MgCN2 (R-3m), (10-10) slab, t_film = 6.6 Å by r²SCAN -> work function 4.71 eV
TiTaPtS6 (P1) by rev-vdW-DF2 (remark: doubtful: it relaxed to a cell whose proportions differ from the given one's by over 8%) -> volume 19.3 Å³ per atom